DFT results

Compound & System & Theory & Remark & Quadrupole coupling C_Q of ¹⁷O [MHz] \\
\hline
low-density non-crystalline InGaZnO$_4$ (mass density 5.53 g/cm³) & O atom (bonded to 2 In and 1 Ga; 3.54 Å from the defect) at interstitial H (charge +1; as a hydroxyl; nearest metals Ga at 2.5 Å, In at 2.7 Å, In at 2.7 Å, In at 2.8 Å and Zn at 3.1 Å) & HSE06 on r2SCAN geometries & such values missed their lab check; a learned potential made the glass & 5.75 \\
amorphous In-Ga-Zn oxide (In:Ga:Zn = 1:2:1) & O atom (bonded to 2 Ga and 2 Zn at 1.84 to 2.44 Å), defect-free, quenched sample 1 & LAK on r2SCAN geometries & such values missed their lab check; a learned potential made the glass & 3.74 \\